famatinite Cu3SbS4 [I-42m], Ga substituting for Cu (site 2 of 2), 1 in 12; r²SCAN; N(E) within ~0.4 eV of E$_F$: 0.345 states/eV per atom
ordered Hf$_{0.5}$Zr$_{1.5}$N [Cmmm], Mo-on-Hf substitution, 1-in-4 replacement; HSE; substitutional energy: 1.61 eV
In1 Rh2 Ta2 [I4/mmm], (001) face, t$_{film}$ = 8.4 Å; GGA-PBEsol; work function Φ: 4.53 eV
C1 Hf2 Zn1 [Cmcm], (001) face, t$_{film}$ = 8.9 Å; r2SCAN+SOC; N(E) within ~0.2 eV of E$_F$: 0.459 states/eV per atom
Pb3TeSeBr2 [P-1]; evGW@r2SCAN; computed electronic band gap: 1.55 eV
Cu1 Ru4 Zr5 [P4/mmm]; DFT-LDA (remark: doubtful: it includes the strain energy of another functional's geometry); formation enthalpy: -0.53 eV atom⁻¹
Co1 Ti3 Zn2 [P4/mmm]; r²SCAN (remark: doubtful: the cells may be in different spin or electronic states, so their differences needn't come from the stated change); N(E) within ~0.4 eV of E$_F$: 0.891 states/eV per atom
Bi2 Hf3 Zn1 Zr3 [P31m], neutral Hf on the Bi site, 27-atom supercell; HSE; N(E) within ~0.4 eV of E$_F$: 0.520 states/eV per atom